DFT results

Within r²SCAN molecular dynamics, a recoil event initiated on the antimony sublattice of Sb2Te3 (tetradymite structure, primary knock-on atom coordinated by 6 Te, 140-atom simulation cell at 0 K with the r2SCAN+rVV10 lattice, Miller-Bravais recoil direction [-1 0.39 0.61 0.14], 19° from the nearest bond direction, straight-line path passing 1.0 Å from the Te atom 2.8 Å ahead, single 20.6 eV recoil event) is found to have a potential energy increase ΔU with respect to the ideal lattice after 859.51 fs of 7.80 eV and a potential energy increase ΔU with respect to the ideal lattice after 1294.51 fs of 6.92 eV.

Within PBEsol on r²SCAN geometries, a recoil event initiated on the oxygen sublattice of HfO2 (baddeleyite-type monoclinic cell, a < b < c, β = 99°, recoil atom bonded to 3 Hf, 192-atom supercell at 0 K, PKA direction [0.56 1 0.7], 55° off the direction to a bonded neighbour, impact parameter 0.8 Å to the O atom 2.7 Å ahead, single trajectory, PKA energy 35.7 eV) (remark: not checked against measurements) is found to have a highest potential energy of any trajectory frame, referenced to the ideal crystal of 23.65 eV.

Within HSE06 on r²SCAN geometries, a recoiling Al atom in AlN (P63mc) (wurtzite structure, bonded to 4 N, 192-atom cell at 0 K, kicked about 3° off [0001], 3° from pointing at a bonded neighbour, on a line that passes 0.1 Å from the N atom 1.9 Å ahead, one trajectory after a recoil of 106 eV) (remark: not checked against measurements) is found to have a highest potential energy of any trajectory frame, referenced to the ideal crystal of 74.22 eV.